Simulation summary

alpha-ScHO2 (Pnma), (010) surface, 6.5 Å film / DFT (LDA) (remark: doubtful: it includes the strain energy of another functional's geometry) / surface energy γ: 1.44 J/m²
Ga2TeSe (R3m), ultrathin sheet, 2L / PBE+D3(BJ) (remark: doubtful) / E_vac − E_CBM: 3.87 eV
A15 niobium-germanium, neutral Ge-site vacancy, 32-atom simulation cell / vdW-DF-cx / electronic DOS in a window of about ±0.4 eV centered on the Fermi energy: 1.123 states/eV per atom
GeBi2Te4, P incorporated on the Te sublattice (next to 3 Bi) in a sheet, 1 in every 16 substituted / DFT (r2SCAN) (remark: doubtful: it includes the strain energy of another functional's geometry) / ΔE_sub: 1.15 eV